Compound  Symmetry  System  Method  Remark  Formation energy [eV/atom]  measured
Hf2TiCN2  P-3m1  -  GGA-PBEsol  doubtful: it includes the strain energy of another functional's geometry  -1.58  -
Cs4Ba3Na5  Amm2  -  MACE-MPA-0 (machine-learned potential)  doubtful: it relaxed to a cell whose proportions differ from the given one's by over 8%  0.09  -
cubic Laves phase LaAl2  Fd-3m  -  r²SCAN  doubtful: it includes the strain energy of another functional's geometry  -0.55  formation enthalpy = -36 kcal/mol (298 K)
HfSn3S6Se2  -  two-dimensional crystal  SCAN  doubtful: it includes the strain energy of another functional's geometry  -0.68  -